{"compound": "YSc2InN4", "space_group": "Pmmm", "method": "MACE-MPA-0 (machine-learned potential)", "volume [Å³ per atom]": 12.7}
{"compound": "Sc₂Ta₂Al₃", "space_group": "P6/mmm, hexagonal", "system": "+1% biaxial strain in the (0001) plane", "method": "LDA", "density of states within about 0.2 eV of the Fermi level [states/eV per atom]": 0.598}
{"compound": "4H-Ge", "space_group": "P63/mmc", "system": "+3.6% shear strain between [1-100] and [11-20]", "method": "Tersoff (force field)", "remark": "without LO-TO splitting", "highest zone-center phonon frequency [cm⁻¹]": 337, "lab value": "unstrained Ge (diamond, Fd-3m): highest zone-centre phonon 300.7 cm⁻¹ (single crystal, 298 K, Raman scattering)"}
{"compound": "Cd₂AsH", "space_group": "P4/mmm, tetragonal", "method": "PBEsol", "bulk modulus [GPa]": 70}